L10 NiFe, gold substituting for nickel, site fraction 1/16 by r²SCAN => cell parameter a 2.526 Å, unit-cell edge length c 3.573 Å, average of the 12 shortest interatomic distances from the doping site 2.596 Å, change in average atomic volume 2.149 %
TaMnNi₆ (P4/mmm) by MACE-MPA-0 (machine-learned potential) => elastic stiffness coefficient c44 128.1 GPa, maximum zone-centre phonon frequency ω_max of the modelled cell 271.0 cm-1, Poisson's ratio from the Hill-averaged bulk and shear moduli 0.305, longitudinal wave velocity of the polycrystalline aggregate 5.832 km/s, polycrystalline transverse sound velocity 3.088 km/s, elastic Debye temperature θ_D 449.2 K
Ti2ZnAl3 (P63/mmc), neutral Ti vacancy, 36-atom cell by r²SCAN => average displacement of first-nearest-neighbor atoms away from the defect site 0.020 Å, largest displacement of a host atom 0.044 Å
CuSn₄(100) slab (P4/nbm), 9.4 Å slab by HSE => calculated E_gap 0.0 eV
Cd₂ZnS₃(100) slab (Pmn2₁), 8.0 Å slab by GGA-PBEsol => surface energy σ 0.4 J/m2
Ba3MgO (Pm-3m) by r²SCAN => Poisson's ratio from the Hill-averaged bulk and shear moduli 0.314, longitudinal wave velocity of the polycrystalline aggregate 3.225 km/s, polycrystalline transverse sound velocity 1.680 km/s, elastic Debye temperature θ_D 171.0 K
Y2PtGa8 (P4/mmm), neutral Ga vacancy (site 3 of 3), 33-atom cell, from the pure elements by r²SCAN (remark: doubtful) => formation energy E_f 0.6 eV
CsAcSSe (R3m), (11-20) surface, 8.9 Å film by r²SCAN => electron affinity (EA) 1.5 eV
Fe₂Pd₅(001) slab (C2/c), 7.0 Å slab by PBEsol+DMFT => maximum dynamically screened moment of a d shell in the paramagnetic state 3.029 μB, highest instantaneous on-site magnetic moment of the d electrons 3.118 μB
Mn₂Co₃Ni₃ (P4mm), copper substituting for cobalt (next to 4 Co, 4 Mn and 4 Ni), 16.7% Cu-doped by rev-vdW-DF2 => density of states within about 0.4 eV of the Fermi energy 1.287 states/eV per atom, spin polarization near E_F 30.73 %, net spin magnetic moment per cell 13.97 μB, largest local spin magnetic moment μ_spin 2.639 μB
Rh3Co2Al5 (P2/m) by r²SCAN => density of states within about 0.4 eV of the Fermi energy 0.363 states/eV per atom
cubic indium mononitride, erbium substituting for indium, site fraction 1/16 by r²SCAN (remark: doubtful: it includes the strain energy of another functional's geometry) => energy of substitution -2.4 eV
MgZnO₂(010) slab (Pmc2₁), 11.2 Å slab by rigid-ion Morse (force field) => surface energy σ 1.2 J/m2
Hf2Zr4Pt3AuNi2Al6 (Cm) by HSE (remark: doubtful: the cell and its end members may not have kept one structure) => E_mix (ref. HfZr₂Pt₂NiAl₃ and HfZr₂Au₂NiAl₃, both Amm2) 4.501 meV per atom
Ga₈TaTe₇ (P-3m1), dopants on mutually distant sites by HSE06+D3(BJ) (remark: doubtful: it includes the strain energy of another functional's geometry) => E_int of the pair (< 0 for attraction) -3.365 eV
Ca₂PtPdSn₄ (Amm2), silver substituting for palladium, site fraction 1/4 by HSE => energy of substitution 1.7 eV
stannic sulfide (SnS₂) (I-42d), (110) facet, 10.1 Å slab by sX-LDA => calculated E_gap 2.2 eV [measured: bulk SnS2 (berndtite, P-3m1): band gap = 2.1 eV]
Th3P4-type Th₃Sb₄, tellurium substituting for antimony, site fraction 1/16 by N12 (remark: doubtful) => energy of substitution -0.4 eV
β-plumbous oxide, rhenium substituting for lead, site fraction 1/16 by rMS-RPBEl => net spin magnetic moment per cell 0.948 μB, largest local spin magnetic moment μ_spin 0.138 μB
Sc₃CuO (Cmcm) by r²SCAN => density of states within about 0.4 eV of the Fermi energy 0.764 states/eV per atom
rhombohedral double perovskite Ba₂BiTaO₆, germanium substituting for tantalum, site fraction 1/4 by LDA (remark: doubtful: it includes the strain energy of another functional's geometry) => energy of substitution 6.5 eV
WHfTeS₃ (Cm) by HSE (remark: doubtful: it includes the strain energy of another functional's geometry) => E_mix (ref. WHfTe₄ and WHfS₄, both Cm) 8.450 meV per atom
KAg₂SbSe₄(100) slab (I-42m), 17.5 Å slab by r²SCAN => E_vac − E_VBM 4.9 eV
CuGa2AsSe2 (Cmc21), (110) surface, 11.9 Å film by SG4 => electron affinity (EA) 4.0 eV
Sr₂Ga₂Ge(010) slab (C2/m), 4.2 Å slab by r²SCAN => workfunction 2.8 eV
InBiS (C2/m), sheet, 2 layers by optB88-vdW => E_vac − E_VBM 5.0 eV
Zr₃Nb₃Sn₂Pb (P-62m) by HSE => V/N 21 Å³ per atom
Na₂AgAuTe₂ (P-6m2) by r²SCAN => enthalpy of formation -0.6 eV/atom
SnPt₂S₂Se₄ (Cm), neutral selenium-site vacancy (site 2 of 4), 36-atom supercell by r2SCAN+D3(BJ) => average displacement of first-nearest-neighbor atoms away from the defect site 0.053 Å, largest displacement of a host atom 0.184 Å
Pd₁₃Te₃ (Fd-3m), copper substituting for palladium (next to 1 Te), site fraction 1/26 by vdW-DF2 (remark: doubtful: it includes the strain energy of another functional's geometry) => energy of substitution 0.2 eV
Rh₂AgZn₃ (Cmmm) by r²SCAN => density of states within about 0.2 eV of the Fermi energy 0.149 states/eV per atom
SrMnTeO₆ (P312), neutral native oxygen interstitial, 27-atom supercell by GW (G0W0@r2SCAN) => calculated max. energy gap near E_F 3.518 eV, calculated electronic gap between occupied and empty levels 3.518 eV